Computed values

* YLa3O6 (R-3): r2SCAN meta-GGA mean atomic volume 17.6 Å³ per atom
* 4H-elemental silver (P63/mmc, #194), shear strain of +4.5% between the [1-100] and [11-20] directions: DFT-LDA density of states N(E) averaged over approximately E_F ± 0.2 eV 0.272 states/eV per atom, mean Fermi speed 13.98 10⁵ m/s
* LaYRu2CSi2 (Cm, #8): PET-OMat-S (machine-learned potential) mean atomic volume 17.9 Å³ per atom
* C3H5N3O8 (Cmc21, #36): vdW-DF3-opt2 (remark: doubtful) effective mass of electrons 6.45 m0
* YSc6InN8 (C2/m, #12), +3% biaxial strain in (001), no Poisson relaxation: DFT (PBEsol) (remark: doubtful: two programs disagree under PBEsol) ΔE vs. the undeformed cell 28.92 meV atom⁻¹
* Ti3Co5 (Cmmm): r2SCAN meta-GGA magnetic moment per atom 0.23 μ_B/atom
* Ru3Pt2Ag (Cm, #8), (001) in-plane biaxial strain of -1%: r2SCAN meta-GGA calculated band-gap energy 0.00 eV
* Co7Ni2Cu (P3m1, #156), 12 GPa: DFT (PBEsol) ΔV/V -4.581 %
* RaAg2SiTe4 (I222, #23): SCAN (remark: doubtful: it includes the strain energy of another functional's geometry) formation energy per atom -0.56 eV per atom
* In4AlN3Sb2 (Cm, #8): r2SCAN meta-GGA formation energy per atom -0.12 eV per atom
* HfZrTiN3 (P2/m, #10): WC density of states N(E) averaged over approximately E_F ± 0.4 eV 0.352 states/eV per atom
* Al3Te4 (C2/m, #12), at the lattice parameters of Sc3Te4: r2SCAN meta-GGA average nearest-neighbor distance 2.857 Å, average nearest-neighbor distance at the 6-coordinate Al site 2.923 Å